Simulation summary

| Crystal | Space group | measured | Theory | Result |
|---|---|---|---|---|
| cubic ScTi3O | Pm-3m | - | r²SCAN | volume 15.2 Å³ per atom |
| monoclinic Sr2TaN3 | C2/c | - | a search for hops corrected in HSE06 (with a learned potential, which alone relaxed some or all structures) | migration barrier for interstitial Cu along the easiest path, by HSE06 1.222 eV |
| tetragonal Nb5Sb4 | I4/m | density = 8.17 g/cm³ | r²SCAN | density 8.18 g/cm³; energy above competing phases -24 meV/atom; cohesive energy 5.07 eV/atom; states at Fermi level 0.46 per eV per atom |
| orthorhombic KGe3AsP2 | Pnma | - | HSE06 | theoretical least direct gap 1.62 eV |